DFT results

Q: What does r2SCAN+D3(BJ) give for In2GaBP4 (Pmm2) (remark: doubtful: it includes the strain energy of another functional's geometry)?
A: The energy of mixing from Ga3BP4 and In3BP4 in the Pmm2 structure is 38.23 meV/atom.